Simulation summary

| Compound | Symmetry | Case | Theory | Result |
|---|---|---|---|---|
| wurtzite gallium mononitride | - | substitutional Si impurity at the Ga site adjacent to a substitutional Mn impurity at the Ga site (Si_Ga–Mn_Ga), charge 0, spin 5/2, about Cs symmetry | r2SCAN on HSE06 geometries | total spin population on the Ga atoms 0.12 electrons; total spin population on the Mn atoms 4.49 electrons; total spin population on the N atoms 0.38 electrons; total spin population on the Si atoms 0.01 electrons |
| β-gallium sesquioxide | C2/m, monoclinic | Tc replacing Ga, charge +2, spin 1, on the Ga site with 6 O at a mean 2.00 Å, about C1 symmetry | HSE | total spin population on the Ga atoms 0.05 electrons; total spin population on the O atoms 0.35 electrons; total spin population on the Tc atoms 1.59 electrons |